Simulation summary

P bound to the W vacancy in tungsten carbide (WC) (P-6m2, hexagonal) was studied in DFT-r2SCAN (remark: not checked against measurements; the small cell strains the interstitial, raising its energy), where its log10 of the vacancy concentration per host atom required to trap 50% of the P at 100 °C equals -91.9, its log10 of the vacancy concentration per host atom required to trap 50% of the P at 400 °C equals -51.3 and its log10 of the vacancy concentration per host atom required to trap 50% of the P at 800 °C equals -32.4.
Within r2SCAN+rVV10 on rev-vdW-DF2 geometries, an ordered monolayer of the thiol C6HF5S (R-SH → RS* + ½ H2, R = pentafluorophenyl) on pristine Mo(110) (2-molecule cell, 3.58 molecules/nm²) (remark: not checked against measurements) is found to have a per-molecule reaction energy ΔEr (from the uncoated surface and gaseous reactant, ΔEr < 0 favorable) of -2.97 eV and a bare-substrate work function of 4.77 eV.
the reaction Si3H8* → SiH3SiH2SiH2* + H* on Si-terminated PtSi(011) (axes b < a < c) precovered with 6.3 Cl per nm² (1.58 nm² cell) was studied in optB88-vdW//rev-vdW-DF2 (remark: the same calculation in rev-vdW-DF2 missed its lab check on clean surfaces' barriers; the surface itself rearranges; it binds differently on the clean surface), where its TS energy shift, covered minus clean surface, gas-referenced equals 0.62 eV.
Within RPBE//r2SCAN+rVV10, the reaction Zn(CH3)* + F* → Zn vacancy + ZnF(CH3)(g) at a top Zn atom (originally bonded to 5 F) on (101) facet of ZnF2 (surface unit cell of 1.32 nm²) (remark: not checked against measurements) is found to have an E_des of the etch product of 0.80 eV.
interstitial O near the interface of amorphous Al2O3 on monolayer MoS2 (5.5 Å into the amorphous Al2O3 from interface 1, bonded to 2 Al + 1 O at charge +1, bonded to 3 Al at charge -2) was studied in r2SCAN+rVV10 (remark: one site in one model; a metastable level in HSE06; the glass itself may hold the carrier; not converged with the cell's size; its depth differs with its charge; the same calculation in HSE06 missed its lab check), where its thermodynamic charge transition level ε(-1/-2) relative to the valence band maximum of monolayer MoS2 equals 0.58 eV.
Within harmonic transition-state theory on optB88-vdW//rev-vdW-DF2, the dissociation of adsorbed (CH3)2NNH2 into adsorbed N(CH3)2 and adsorbed NH2 on Ru(0001) bearing 0.6 p-cymene molecules per nm² (1.59 nm² cell, cymene: p-cymene) (remark: the same calculation in rev-vdW-DF2 missed its lab check on clean surfaces' barriers; any barrier to entering the layer is left out; may be too fast, as any rise to the separated fragments isn't counted) is found to have a log10 of the reactive sticking probability at 300 °C, assuming no blocking by the layer of 0.0.
Within r2SCAN+rVV10//rev-vdW-DF2, the reaction CoCp(CO)2* → Co(cyclo[CCHCHCHCH])(CO)2* + H* on Co/Si-terminated CoSi(100) precovered with 14.1 Si per nm² (1.56 nm² cell) (remark: the same calculation in rev-vdW-DF2 missed its lab check on clean surfaces' barriers; the barrier may be too high, as the path starts above the reactants' lowest state; the surface itself rearranges; the slab's lower magnetic state isn't used; it binds differently on the clean surface) is found to have a TS energy shift, covered minus clean surface, gas-referenced of 2.50 eV.
Within HSE06 + one-dimensional multiphonon theory, a substitutional Rh impurity at the In site in bixbyite In2O3 (In site, CN = 6 (O), d_avg = 2.18 Å, M = 1 μB (q = +1), 0 μB (q = 0)) (remark: other routes probably dominate; such values missed their lab check badly, and real capture can be far faster) is found to have a σn (direct multiphonon, 300 K, q = +1) of 1e-16 cm², a σn (direct multiphonon, 150 K, q = +1) of 1.4e-16 cm², a σn (direct multiphonon, 450 K, q = +1) of 1e-16 cm², an electron trapping coefficient at 300 K via direct multiphonon emission, trap charge state +1 prior to capture of 2.5e-09 cm³/s and an activation energy of the electron capture cross-section near 300 K, charge state +1 of 0.00 eV.
Within G0W0@ωB97X-D3(BJ)//ωB97X-D3(BJ), gaseous BH2(OMe) (name: methoxyborane) is found to have an electron binding energy of occupied level 7, numbered downward from the highest with degenerate levels taken together of 18.4 eV.
Si-segregated Ru(0001)/TiN(001) coincidence interface (Γ = 1/1.01 atoms/nm², 16:11 interface supercell, twisted by 4.3°, TiN lattice strained 3.1% and -0.2%) was studied in RPBE (remark: the same calculation in r2SCAN missed its lab check; an idealized interface, with no sites tried inside the TiN), where its Rice-Wang change in work of separation per solute atom, solute on the Ru fracture surface (negative if embrittling) equals 0.05 eV.
Within ωB97X-D3(BJ), an intermediate formed when NbI5 undergoes gas-phase ligand exchange with BCl3 to yield NbClI4 and BCl2I (on the singlet surface, new bonds made with the old ones still present) is found to have a relative entropy at 298 K and 1 bar (vs. separated reactants) of -165.6 J/(mol K) and a sum of Hirshfeld charges on the atoms of the first reactant of 0.22 e.
Within r2SCAN+rVV10 on rescaled r2SCAN geometries, a S interstitial defect in vanadium silicide (VSi2) (P6_222, hexagonal) (lowest-energy site, S coordinated by 4 Si and 4 V, S from H2S with H2 as by-product) (remark: not checked against measurements) is found to have an E_sol (no ZPE) of 5.41 eV and a ZPE-corrected solution energy (ZPE from r2SCAN) of 5.34 eV.
Within r2SCAN+rVV10, the etch step Cl(g) → Cl (on the site's own Si), with the surface's Ge-Si parted (the first reaction of Cl• near the Si-Si back bond of (*Ge)(*Si)SiCl2; once the site has reacted with 1 Cl2) on Si0.5Ge0.5(100)-(2×1) surface, each dimer atom capped by one Cl (surface unit cell of 1.22 nm²) (remark: this method missed its lab check on barriers; another bond may react more easily; includes the strain of a crowded layer; its electronic state is in doubt; one random arrangement of the alloy; semilocal DFT tends to lower or remove radicals' barriers; the etchant has already bound at the start; the saddle may be that of another motion) is found to have an activation energy from the initial state of 0.22 eV.
An In atom (neighbours O at 2.11, 2.12, 2.17, 2.19, 2.21 and 2.25 Å; nearest metal In at 3.05 Å; 3.69 Å from the defect) at an O vacancy (charge +2; the missing O was bonded to 2 In and 2 Ga; nearest metals In at 1.8 Å, Ga at 2.1 Å, In at 2.2 Å, Ga at 2.6 Å and Ga at 3.4 Å) in non-crystalline In-Ga oxide of metal composition In:Ga = 2:1 was studied in HSE06 ΔSCF on r2SCAN geometries (remark: not checked against measurements; a learned potential made the glass; includes a lasting rearrangement of the glass; without the cell's charged background, about 0.2 eV higher per unit of positive charge), where its In 3d core-level shift (CLS) from the mean In binding energy in the pristine film equals -0.69 eV.
An O atom (bonded to 2 In and 2 Zn; 3.33 Å from the defect) at an O vacancy (charge +2; the missing O was bonded to 2 In and 2 Zn; nearest metals Zn at 2.4 Å, In at 2.5 Å, Zn at 2.7 Å, In at 2.8 Å and Zn at 2.9 Å) in non-crystalline In-Zn oxide of metal composition In:Zn = 1:1 was studied in HSE06 on r2SCAN geometries (remark: such values missed their lab check; a learned potential made the glass), where its C_Q(¹⁷O) equals -2.76 MHz.
The etch step (*Si)(*SiH)2SiH + Br(g) → (*Si)(*SiH)2Si• + HBr(g) (Br• taking H) on Si(110), with one H on each top Si atom (1.25 nm² cell) was studied in rev-vdW-DF2//r2SCAN+rVV10 (remark: r2SCAN+rVV10 missed its lab check on barriers; no saddle was found; semilocal DFT tends to lower or remove radicals' barriers), where its overall energy barrier (largest increase from any state to a subsequent one, including desorption) equals 0.36 eV.
Within CCSD(T)//ωB97X-D3(BJ), gaseous Ni(CO)(PF3) (name: carbonyl(trifluorophosphine)nickel) (remark: not checked against measurements) is found to have a vertical first electron affinity of 0.52 eV.
Within HSE06 on r2SCAN geometries, an O atom (bonded to 2 In and 2 Zn at 1.98 to 2.25 Å) in amorphous In-Ga-Zn oxide (In:Ga:Zn = 2:1:3) (defect-free, quenched sample 7) (remark: such values missed their lab check; a learned potential made the glass) is found to have a C_Q(¹⁷O) of 2.55 MHz.
Mg/Sn co-doped zinc-blende GaN (8.33% Mg and 8.33% Sn, as fractions of cation sites) (zero stress, one Ga40Mg4Sn4N48 special quasirandom structure (SQS)) was studied in r2SCAN+rVV10 (remark: not checked against measurements), where its lattice parameter a equals 4.542 Å.
The etch step (*O)3SiCl + HCl(g) → (*O)2SiCl2 + *OH (HCl breaking the Si-O back bond) on low-cristobalite SiO2(101) surface with 4.9 Cl per 100 Å² (1.63 nm² supercell) was studied in HSE06-D3(BJ)//r2SCAN+rVV10 with a ωB97M-V cluster correction (remark: r2SCAN+rVV10 missed its lab check on barriers), where its forward barrier from the adsorbed state equals 1.70 eV, its energy of the transition state with respect to the infinitely separated reactants equals 1.51 eV, its Ea,rev equals 0.65 eV and its overall Ea (max. rise from any state to a later state) equals 1.70 eV.
The reaction Hf-O + NH3 → Hf-NH2 + H-O of one molecule with one Hf-O bond in a-HfAl2O5 (at a typical 2.12 Å Hf–O bond (attacked Hf with CN = 6 to O, leaving O bound to 2 Al + 1 Hf, angles 117° and 132° to the bond), at the saddle point) was studied in r2SCAN+rVV10 (remark: a learned potential made the glass; other bonds change too; the attacked bond doesn't fully break), where its QTAIM charge of the attacked Hf center equals 2.66 e, its partial charge (Bader) on the leaving O equals -1.41 e, its Bader charge of the nitrogen from the molecule equals -1.56 e and its partial charge (Bader) on the transferred H equals 0.62 e.
A substitutional Y impurity at the Hf site neighboring a substitutional C impurity at the O site in monoclinic HfO2 (charge +2, spin 1/2, on the O site with 3 Hf at a mean 2.08 Å, about C1 symmetry, nucleus: C with 2 O at 1.37 to 1.41 Å, 2 Hf at 2.30 to 2.52 Å and 1 Y at 2.66 Å, part of the defect and with the most spin) was studied in DD-PBE0 on HSE06 geometries, where its isotropic ¹³C hyperfine coupling constant equals 80.2 MHz, its dipolar ¹³C hyperfine coupling constant T (A∥ = a_iso + 2T) equals 58.9 MHz and its ∫(ρ↑ − ρ↓) dV over the atom's Voronoi cell equals 0.538 electrons.
Within r2SCAN on r2SCAN+rVV10 geometries, an unsupported 12-cation-layer (011) slab cleaved from ferroelectric o-Hf0.5Zr0.5O2 (Pca21) (polarization along the c axis, alternating Hf/Zr layers, per 37 Å² surface cell: 3 adsorbed H2O per side, 1 H⁺ moved from the positive to the negative side) (remark: not checked against measurements) is found to have an energy with respect to the bulk monoclinic (P21/c) phase and isolated H2O at 0 K of 21.8 meV per cation.
the gas-phase conversion of Nb(CH3)3Cl2 to Nb(HCOO)(CH3)3Cl via protonolysis by HCOOH with release of HCl was studied in ωB97X-D3(BJ), where its r(Nb–O) for the bond formed in the first product equals 2.22 Å, its Mayer bond order of the new Nb-O bond in the first product equals 1.05, its Hirshfeld charge of Nb in the first product equals 0.82 e, its length of the newly formed H–Cl bond in the second product equals 1.28 Å and its MBO(H–Cl) for the new bond in the second product equals 0.99.
Within r2SCAN on HSE06 geometries, Si on Al's site next to Si on Al's site in theta-Al2O3 (C2/m) (charge -1, spin 1/2, on the Al site with 4 O at a mean 1.77 Å and the Al site with 6 O at a mean 1.93 Å, about Cs symmetry, nucleus: O with 3 Al at 1.77 to 1.82 Å, 3.25 Å from the atom with the most spin) (remark: this charge is never the stable one) is found to have a ¹⁷O quadrupole coupling constant of 3.42 MHz and a ∫(ρ↑ − ρ↓) dV over the atom's Voronoi cell of 0.057 electrons.
Within optB88-vdW//rev-vdW-DF2, decomposition of adsorbed CHCHCHCHCCH to adsorbed CHCHCH and adsorbed CHCCH on Hf/N-terminated HfN(100) (remark: the same calculation in rev-vdW-DF2 missed its lab check) is found to have a reaction barrier measured from the adsorbed reactant of 1.27 eV.
Within optB86b-vdW, a bilayer of ZrSSe (S-Zr-Se from the bottom) on PtSe2 in AbC AcB stacking (atomic planes listed from the bottom, A/B/C for anions, layers strained to share one in-plane unit cell) (remark: not checked against measurements) is found to have an out-of-plane potential difference (top minus bottom, in vacuum) of 84.8 mV, an interlayer shear mode of rigid layers of 12.0 1/cm and a layer-breathing mode (LBM) frequency for rigid layers of 27.9 1/cm.
MoO2(CH3)Cl + Al(CH3)3 → MoO2(CH3)2 + Al(CH3)2Cl (gas-phase ligand exchange) was studied in ωB97X-D3(BJ), where its length of the newly formed Al–Cl bond in the second product equals 2.11 Å, its MBO(Al–Cl) for the new bond in the second product equals 1.14 and its Hirshfeld atomic charge of Al in the second reaction product equals 0.58 e.
an intermediate formed when PtH3F3 undergoes gas-phase ligand exchange with SiH4 to yield PtH4F2 and SiH3F (triplet, whose only reacting bonds are the old Pt-F and the new Si-F) was studied in ωB97X-D3(BJ), where its sum of Hirshfeld charges on the atoms of the first reactant equals -0.22 e and its summed atomic spin populations Σρ_spin of the reactant 1 fragment equals 1.02.
H interstitial in amorphous SnO2 (in charge state -1, bonded as H–O(Sn)2 with O–Sn distances 2.12, 2.19 Å, next O 2.16 Å from H) was studied in DFT-r2SCAN (remark: a learned potential made the glass; this method's wavenumbers just missed their lab check), where its harmonic ν(O-H) equals 3621 1/cm, its interatomic distance of the O–H bond equals 0.973 Å and its q_Bader(H) equals 0.61 e.
the tetragonal (P42/nmc) phase of ZrO2 doped with Lu on 6.25% of cation sites, with 1.56% of the O sites vacant for charge compensation (lattice-matched to the polar phase's (111) plane under 0% biaxial strain, own minimum-energy orientation, cation disorder from a single Zr30Lu2O63 SQS) was studied in r2SCAN+rVV10, where its mean interatomic distance from Lu to its bonded neighbors equals 2.283 Å.
Within DFT-r2SCAN, C on O's site next to Ge on Ga's site in beta-Ga2O3 (C2/m) (in its lowest form at each charge) (remark: not checked against measurements) is found to have a defect relaxation volume for q = 0 of 3.6 Å3.